| formula | symmetry | system | method | remark | energy relative to the P3m1 order with 23% unlike pairs [meV/atom] |
|---|---|---|---|---|---|
| trigonal Nb2S2SeTe | #156 | P3m1 order with 27% unlike pairs | PBEsol | doubtful: it includes the strain energy of another functional's geometry | -6.043 |